Calculations on the Ti–Al complex (Ti_Si–Al_Si) in β-Si₃N₄ [P6₃/m, no. 176] (charge 0, spin 1/2, about C1 symmetry, nucleus: Si with 4 N at 1.72 to 1.77 Å, 1.77 Å from the atom with the most spin, the lower in isotropic coupling's size of 2 such) with DD-PBE0 on HSE06 geometries (remark: the isotropic part lacks core polarization) yield an A_iso(²⁹Si) of 24.8 MHz and an anisotropic ²⁹Si hyperfine constant b (A∥ = a + 2b) of 0.22 MHz.

With RPBE//r²SCAN+rVV10, we obtain for the removal of one surface atom as TiBr(g) on rearranged form of bare C54-TiSi2(001), after adsorbing 7.7 Br per nm² (1.57 nm² cell) (remark: not checked against measurements; a rebuilt layer, which a real surface needn't reach; an upper bound) a minimum removal energy over the sites sampled, any ligands coming from the surface of 4.77 eV.

Calculations on P-4m2 InAlP₂ doped with 1.4×10²¹ cm⁻³ Mg (12.5% of the Al sites) (atomically ordered alloy, neutral dopants on a regular lattice, r2SCAN cell of the dopant-free crystal, SOC off) with HSE06 on r²SCAN geometries (remark: this method missed its lab check) yield an optical effective mass along c of the undoped host in the rigid-band approximation at the same hole concentration of 0.690 mₑ and a hole optical effective mass perpendicular to c from the rigid bands of the pristine host at equal carrier density of 0.656 mₑ.

With optB88-vdW//rev-vdW-DF2, we obtain for NbF₅ adsorbed on a silicon-terminated NbSi₂(101̄2) slab precovered with 9.8 hydrogen atoms per nm² (lateral cell area: 1.53 nm²) (remark: the same calculation in rev-vdW-DF2 missed its lab check on clean surfaces; it may split as it lands) an adsorption energy (negative values indicate binding) of -0.66 eV.